Simulation summary

| Compound | Symmetry | Functional | Result |
|---|---|---|---|
| Ca₂CuPt | P2₁/m | DFT-r2SCAN | K_0 54 GPa |
| Ag₂Ca₅Pd | Pbam | DFT-r2SCAN | 400–700 nm absorption cross section per volume of a sphere in water in the small-particle limit 49 μm²/μm³; 700–1350 nm absorption cross section per volume of a sphere in water in the small-particle limit 5.1 μm²/μm³ |
| As₂VZr₆ | P-62m | DFT-r2SCAN | Zr 4d PDOS per atom integrated over occupied states 3.1; occupied Zr 4d band centre relative to E_F -1.75 eV; V 3d PDOS per atom integrated over occupied states 4.0; occupied V 3d band centre relative to E_F -1.45 eV; As 4s PDOS per atom integrated over occupied states 1.5; occupied As 4s band centre relative to E_F -11.69 eV |
| SiPF | R3m | r²SCAN+rVV10 | ab-plane hole mass 0.71 m₀; hole effective mass along the c axis 12 m₀ |
| K4Pd(PO4)2 | C2/m | DFT-r2SCAN | mean atomic volume 17 A^3/atom |
| Ag₃Mg₂Zn₄ | C2/m | DFT-r2SCAN | bare Drude plasma energy 7.53 eV; minimum principal-axis bare plasma energy ħω_p,min 6.61 eV; lowest plasmon energy 10.16 eV; negative of the ratio of the real to the imaginary part of the permittivity at 633 nm 1.1; α_s (opaque sample) 20 %; luminous transmittance T_lum for a 10 nm thin film 19 % |
| shimazakiite-4O (calcium pyroborate) | - | r²SCAN shifted to the HSE06 gap | refractive index for 589 nm light polarised parallel to the a-axis 1.63; refractive index along the b axis at 589 nm 1.67; n (E ∥ c, λ = 589 nm) 1.68 |
| AlAu₅In₂ | Cm | DFT-r2SCAN | absolute value of the nuclear quadrupole coupling constant of aluminum 8.74 MHz; highest pure quadrupole resonance frequency of aluminum 2.37 MHz |